First-principles data

## beta-Ga2O3 in C2/m, Sn on Ga's site next to interstitial O, charge 0, spin 1/2, on the Ga site with 6 O at a mean 2.00 Å, about C1 symmetry, nucleus: Ga with 5 O at 1.86 to 2.01 Å, 2.01 Å from the atom with the most spin
HSE06 results
remark: this charge is never the stable one
e²qQ/h for ⁶⁹Ga: 20.0 MHz
nuclear quadrupole coupling asymmetry η: 0.71
net spin within the atom's Voronoi cell: -0.010 electrons
local s-channel spin population (PAW-sphere projection): -0.005 electrons
PAW-sphere p spin population of the atom: -0.007 electrons

## wurtzite GaN in P63mc, lithium-sulfur pair (Li_Ga–S_N), charge +1, spin 1, about Cs symmetry, nucleus: Ga with 4 N at 1.94 to 1.95 Å, 3.53 Å from the atom with the most spin, mean of 2 alike
r2SCAN on HSE06 geometries results
remark: the sign means little, as η is near 1
e²qQ/h for ⁶⁹Ga: 1.97 MHz